Simulation summary

| formula | space group | system | method | remark | surface energy γ [J m⁻²] |
|---|---|---|---|---|---|
| In6P5As | C2 | (100) surface, 12.5 Å film | HISS | doubtful: it includes the strain energy of another functional's geometry | 0.76 |